Computed values

PET-OMat-S (machine-learned potential) gives Cu2CoAl2 (I4/mmm) (remark: without LO-TO splitting) a highest Γ-point phonon frequency of 331 cm^-1.
PET-OMat-S (machine-learned potential) predicts that Cu3NiHf8 (P4/mmm) (remark: without LO-TO splitting) has a highest Γ-point phonon frequency of 159 cm^-1.
HSE06+D3 gives CB4Cl6O (R3m) (under 1 GPa) (remark: without LO-TO splitting) a highest Γ-point phonon frequency of 2260 cm^-1.
DFT-PBEsol gives AgPt3Hf4 (Pm) (remark: without LO-TO splitting) a highest Γ-point phonon frequency of 176 cm^-1.
r2SCAN+D3(BJ) gives C8H18N2O4 (C2/m) (under 4 GPa) (remark: without LO-TO splitting) a highest Γ-point phonon frequency of 3184 cm^-1.
PET-OMat-S (machine-learned potential) gives Na2SnBr4 (Cmmm) (remark: without LO-TO splitting) a highest Γ-point phonon frequency of 171 cm^-1.
DFT-PBEsol gives Au2MgSiS2Se2 (C2) (remark: without LO-TO splitting) a highest Γ-point phonon frequency of 482 cm^-1.
PET-OMat-S (machine-learned potential) predicts that NiPtRu2Si4 (Amm2) (remark: without LO-TO splitting) has a highest Γ-point phonon frequency of 394 cm^-1.
PET-OMat-S (machine-learned potential) gives In4CuPd5 (P4/mmm) (remark: without LO-TO splitting) a highest Γ-point phonon frequency of 175 cm^-1.
SG4 gives CuLi2IrH6 (P-3m1) (remark: without LO-TO splitting) a highest Γ-point phonon frequency of 2013 cm^-1.
SevenNet-l3i5 (machine-learned potential) gives ZrCu2AgSe4 (I-42m) (remark: without LO-TO splitting) a highest Γ-point phonon frequency of 223 cm^-1.
MACE-MPA-0 (machine-learned potential) gives PtCo5MoTa (P4/mmm) (remark: without LO-TO splitting) a highest Γ-point phonon frequency of 248 cm^-1.